Computed values

At the HSE06 hybrid DFT level, w-Al$_{0.75}$Sc$_{0.25}$N with 6.25% Hf and 2.08% compensating vacancies on the cation sublattice (stress-free, Al$_{32}$Sc$_{12}$Hf$_3$N$_{48}$ SQS supercell, one configuration, monodomain) (remark: the same calculation in r2SCAN+rVV10 missed its lab check) shows a piezoelectric constant d33 of 21.8 pm/V, a piezoelectric constant d31 of -7.5 pm/V, a piezoelectric constant d15 of -1.9 pm/V and a piezoelectric constant d33,f of a clamped film (along c) of 12.90 pm/V.